Crystal & Space group & Method & Enthalpy of formation [eV per atom] \\
\hline
RuBi$_{2}$YO$_{8}$ & Cmmm & r²SCAN & -1.6 \\
Sn$_{3}$Au$_{6}$Sr$_{2}$ & P$\bar{6}$2m & r²SCAN & -0.5 \\
TcSeS & F$\bar{4}$3m & r²SCAN & -0.7 \\
ordered Rb₁.₅Li₀.₅CuBr₄ & P-3m1, no. 164 & r2SCAN+rVV10 & -1.2 \\
ErCu(TeO₃)₂Br & P2₁/c, no. 14 & r²SCAN & -1.7 \\
NbZnMg$_{30}$O$_{32}$ & P4/mmm & r²SCAN & -2.9 \\
V$_{2}$CsS$_{3}$ & Cmcm & r2SCAN+rVV10 & -1.2 \\
RuLa$_{2}$Si$_{3}$ & Fmmm & r²SCAN & -0.8 \\
B2 TlTm & - & r²SCAN & -0.4 \\
K2FeP2O6 & C2/m & r2SCAN+U & -2.3 \\
ZrRhLi$_{4}$O$_{6}$ & C2 & r²SCAN & -2.2 \\
NbRuPtGa & I-4m2 & r²SCAN & -0.6 \\
InCu$_{2}$Er$_{2}$ & P4/mbm & r²SCAN & -0.5 \\
Cu$_{2}$RaS$_{2}$ & I4/mmm & r²SCAN & -1.1 \\
Al$_{3}$RhMg$_{2}$ & P6$_{3}$/mmc & r²SCAN & -0.5 \\
AlPt$_{5}$ & Cmmm & r²SCAN & -0.5 \\